Computed values

Sr2Ga2I (R-3m) / phonons alone in PBEsol, at 300 K / 300 K mean free path of conduction electrons 6.0 nm
MgZr₂ON₂ (I4/mmm) / phonons alone in PBEsol, at 300 K / 300 K mean free path of conduction electrons 8.8 nm
ThGa2 (P6/mmm) / phonons alone in PBEsol, at 300 K / 300 K mean free path of conduction electrons 21.9 nm
Zr₃Pb (I4/mmm) / phonons alone in r²SCAN, at 300 K / 300 K mean free path of conduction electrons 2.7 nm
LiTc₃Pd₂ (P-6m2) / phonons alone in PBEsol, at 300 K / 300 K mean free path of conduction electrons 3.8 nm
AuCu3-type ThSn₃ / phonons alone in r²SCAN, at 300 K / 300 K mean free path of conduction electrons 5.2 nm
Hf₂BTe MAX phase / phonons alone in PBEsol, at 300 K / 300 K mean free path of conduction electrons 6.0 nm
YCo₂Si₂ (I4/mmm) / phonons alone in PBEsol, at 300 K / 300 K mean free path of conduction electrons 11.0 nm
LaAlSi₂ (P-3m1) / phonons alone in PBEsol, at 300 K / 300 K mean free path of conduction electrons 10.1 nm
BaZn₂Ge₂ (I4/mmm) / phonons alone in PBEsol, at 300 K / 300 K mean free path of conduction electrons 8.7 nm
VSi (P213) / phonons alone in PBEsol, at 300 K / 300 K mean free path of conduction electrons 5.5 nm
Ca₂MgCd (P4/mmm) / phonons alone in PBEsol, at 300 K / 300 K mean free path of conduction electrons 10.0 nm
SrCaPt (F-43m) / phonons alone in PBEsol, at 300 K / 300 K mean free path of conduction electrons 40.1 nm
Nb₅Mo₂Re (P4/mmm) / phonons alone in PBEsol, at 300 K / 300 K mean free path of conduction electrons 11.6 nm
AcPd₃ (Pm-3m) / phonons alone in PBEsol, at 300 K / 300 K mean free path of conduction electrons 31.0 nm
LaSiH (Cmcm) / phonons alone in PBEsol, at 300 K / 300 K mean free path of conduction electrons 16.3 nm
La₂IrI (R-3m) / phonons alone in PBEsol, at 300 K / 300 K mean free path of conduction electrons 9.0 nm
Pt₂CuIn (P4/mmm) / phonons alone in PBEsol, at 300 K / 300 K mean free path of conduction electrons 31.7 nm
LaRuGe (P4/nmm) / phonons alone in PBEsol, at 300 K / 300 K mean free path of conduction electrons 3.0 nm
MoAl₅ (R32) / phonons alone in PBEsol, at 300 K / 300 K mean free path of conduction electrons 11.2 nm
HfTaC₂ (P4/mmm) / phonons alone in PBEsol, at 300 K / 300 K mean free path of conduction electrons 7.1 nm
BaIr2In6Ga3 (P6/mmm) / phonons alone in PBEsol, at 300 K / 300 K mean free path of conduction electrons 14.5 nm
PdCuAuZn (Pmmm) / phonons alone in PBEsol, at 300 K / 300 K mean free path of conduction electrons 31.5 nm
LaAu₂Si₂ (I4/mmm) / phonons alone in PBEsol, at 300 K / 300 K mean free path of conduction electrons 11.5 nm